Calculated properties

According to SevenNet-0 (machine-learned potential), Co1 Nb1 Pb1 (P-62m, no. 189) (remark: without LO-TO splitting) has a maximum zone-center phonon frequency (no LO-TO splitting) of 214 cm-1.

According to r2SCAN, Ga7 Ge5 (Cm, no. 8) has a mean distance between the Ga site and its first-shell neighbors of 2.859 Å.